According to PBEsol on r2SCAN+rVV10 geometries, the 6-cation-layer unsupported (001) slab of anatase TiO₂ (space group I41/amd) (uncapped, biaxial strain: +2%) (remark: not checked against measurements; these methods wrongly put other TiO2 phases below rutile) has an energy relative to the bulk rutile (P42/mnm) phase without strain of 314.7 meV per cation and an energy of the equally strained crystal that it was cut from relative to the bulk rutile (P42/mnm) phase without strain of -36.1 meV per cation.

According to r2SCAN+rVV10, the reaction Si-O + H2O → Si-OH + H-O of one molecule with one Si-O bond in HfSiO₄ in non-crystalline form (attack on Si with 4 O ligands, at one bond of length 1.65 Å selected for a low TS, leaving O attached to 1 Si and 2 Hf at 102° and 127° relative to the bond) (remark: this method missed its lab check on reaction energies; a learned potential made the glass; other bonds change too; the search is unsure in glasses with a metal; the attacked bond doesn't fully break) has a reaction free energy (25 °C, 1 bar of each gas) of -0.20 eV, a reaction free energy (400 °C, 1 bar of each gas) of 0.45 eV and a reaction free energy (900 °C, 1 bar of each gas) of 1.27 eV.

According to r2SCAN+rVV10, CH4 adsorbed on bare Mo(110) (coverage 0.89 per nm², intact) has an adsorption-induced deformation energy of the surface of 0.03 eV, an adsorbate preparation energy of 0.01 eV, an interaction energy of the deformed adsorbate and surface of -0.22 eV, a nonlocal correlation contribution to the adsorption energy (dispersion) of -0.15 eV, a zero-point vibrational energy difference upon adsorption of 0.01 eV and a top harmonic vibrational wavenumber of the adsorbate of 3156 1/cm.

At the HSE06 on r2SCAN geometries level, an O atom (bonded to 3 In; 2.03 Å from the defect) at interstitial H (charge +1; as a hydroxyl; nearest metals Ga at 2.5 Å, In at 2.8 Å, In at 2.9 Å, In at 3.0 Å and In at 3.0 Å) in low-density amorphous InGaZnO₄ (4.75 g/cm³) (remark: such values missed their lab check; a learned potential made the glass; includes a lasting rearrangement of the glass) shows a ¹⁷O NMR quadrupolar coupling parameter C_Q of 3.97 MHz.

At the HSE06 (partly with r2SCAN force constants) + T-matrix and Boltzmann transport level, Te_{Si} in diamond cubic Si in Fd3̄m (q = +1, 1 unpaired spin, without phonon-carrier scattering) (remark: the same calculation in r2SCAN missed its lab check on dopants that give free carriers; leaves out scattering by the defect's spin or reorientation; from a small supercell, whose images affect the defect strongly) shows a lattice contribution to the thermal conductivity at 300 K with 1 × 10¹⁷ defects per cm³ of 173 W/mK, a lattice thermal conductivity at 300 K for a defect concentration of 1 × 10¹⁸ cm⁻³ of 164 W/mK, a phononic thermal conductivity at 300 K with 1 × 10¹⁹ defects per cubic centimetre of 129 W/mK and a lattice thermal conductivity at 300 K for a defect concentration of 1 × 10²⁰ cm⁻³ of 64.3 W/mK.

According to CCSD(T)//ωB97X-D3(BJ), the gas-phase dissociative electron attachment e⁻ + TiEtCl3 → TiEtCl2⁻ (rearranged) + Cl (remark: not checked against measurements; some of this molecule's thresholds have a large triples correction) has an Eth (thermochemical, 0 K) of 3.02 eV.

According to PBEsol ΔSCF on r2SCAN+rVV10 geometries, a Cl atom (bonded to W) of intact adsorbed WCl5 on clean (110) surface of NiAl (θ = 1.08 nm⁻²) (remark: its lab check passed, but had no case like this; a charge-transfer final state, so the main line may lie higher) has a binding energy of the Cl 2p3/2 photoemission line (zero at the Fermi level, calibrated using one measured line) of 197.35 eV.

At the PBE0-D3(BJ)/SMD//B3LYP-D4 level, the aqueous cleavage of the Ge-H bond of GeH(GeH3)2-H (a cluster model of germanium) by water (helped by F⁻) (adduct-free direct pathway, 1 M etchant, 3 added explicit waters) (remark: this method missed its lab check) shows a free energy of the pre-reaction complex with respect to the isolated reactants at 25 °C of 25.4 kJ/mol, a ΔGTS relative to the free reactants at 25 °C (Ge–O formed, Ge–H broken, H transferred) of 151.7 kJ/mol and a Gibbs free energy of the product complex relative to the separated reactants at 25 °C of 35.0 kJ/mol.

According to ωB97M-V//ωB97X-D3(BJ), gas-phase fragmentation of the HC₃N⁻ anion to NCCC⁻ and atomic hydrogen (parent molecule: cyanoacetylene) (remark: not checked against measurements) has a ΔE of dissociation at 0 K of 1.56 eV.

At the harmonic transition-state theory on rev-vdW-DF2 level, dissociation of adsorbed SiH₂CH₂CHCH₂ into adsorbed SiHCH₂CHCH₂ and an adsorbed H atom on Si-terminated PtSi(011) (axes b < a < c) (remark: this method missed its lab check on barriers) shows a log10 k_fwd (s⁻¹) at 200 °C of 10.0, a log10 k_fwd (s⁻¹) at 300 °C of 10.5, a log10 k_fwd (s⁻¹) at 400 °C of 10.9 and a log10 of the backward rate constant in site⁻¹ s⁻¹ at 300 °C and unit coverages of 6.3.

According to r2SCAN on r2SCAN+rVV10 geometries, a freestanding HfO₂ membrane with (1̄01) faces and 8 cation layers, derived from the monoclinic P21/c polymorph (each face with 1 extra O in peroxide form per 35 Å² surface cell) (remark: not checked against measurements) has a surface energy per unit area (mean of both faces, relative to the crystal and free O2 at 0 K) of 1.66 J/m^2, a relative energy (references: bulk monoclinic P21/c and free O₂, 0 K) of 449.0 meV per cation, an energy change on O₂ uptake by the bare film to form peroxide, per oxygen atom added (negative if favored) of 0.094 eV and a magnitude of the vacuum-level step across the film of 0.00 eV.

According to transition-state theory on ωB97M-V//r2SCAN+rVV10, the reaction O-H* + Si(OH)(OtBu)3 → O-Si(OH)(OtBu)2* + tBuOH (Si(OH)(OtBu)3 = tris(tert-butoxy)(hydroxy)silane) on methylated amorphous SiO2 (a model of SiOCH), with 2.8 Si-CH3 and 1.4 OH per nm² (1.45 nm² cell, gas at 10 Pa) (remark: not checked against measurements; one patch of a glass that a learned potential made; the slab may have a lower form) has a log10(k_des/s⁻¹) of the gaseous product at 250 °C of 13.0.